Calculated properties

gaseous CF2I2, name: difluorodiiodomethane | binary-encounter-Bethe (BEB) theory on G0W0 levels//ωB97X-D3(BJ) (remark: not checked against measurements) | incident electron energy at maximum ionization cross section: 68 eV
gaseous CaBr2, name: calcium dibromide | binary-encounter-Bethe (BEB) theory on G0W0 levels//ωB97X-D3(BJ) (remark: not checked against measurements) | incident electron energy at maximum ionization cross section: 54 eV